{"compound": "Sn2Si3", "space_group": "Imm2, orthorhombic", "method": "r2SCAN", "remark": "without LO-TO splitting", "highest optical phonon frequency at Γ [cm-1]": 435}